r²SCAN run on tetragonal ScN (scandium nitride) (space group P42/mnm, tetragonal) finished: absorption edge at α = 10 μm⁻¹ = 3.516 eV, R(589 nm) = 19.92 %, refractive index at a wavelength of 589 nm = 2.612, absorption index k at 589 nm = 0.000, refractive index at a wavelength of 193 nm = 2.385, absorption index k at 193 nm = 1.848; vs observed: ScN (Fm-3m): refractive index = 2.46